Computed values

- PbMoF6 [P312], +3% uniaxial strain along [0001], other dimensions held: LAK maximum local spin moment 1.706 μB